zincblende Si0.5Ge0.5(110) surface [F-43m], 9.8 Å film, hydrogen-capped / DFT-PBE (remark: doubtful: it includes the strain energy of another functional's geometry) / surface energy γ relative to the bulk crystal and gas-phase H2: 0.133 J m⁻²
silicon-I(111) surface, 15.7 Å film, hydrogen-capped / DFT-PBEsol / surface energy γ relative to the bulk crystal and gas-phase H2: 0.164 J m⁻²
4H-silicon carbide(10-10) surface [P63mc], 8.0 Å film, hydrogen-capped / DFT (LDA) (remark: doubtful: it includes the strain energy of another functional's geometry) / surface energy γ relative to the bulk crystal and gas-phase H2: -0.296 J m⁻²
hexagonal-diamond germanium(10-10) surface [P63/mmc], 10.4 Å film, hydrogen-capped / SevenNet-0 (machine-learned potential) / surface energy γ relative to the bulk crystal and gas-phase H2: 0.078 J m⁻²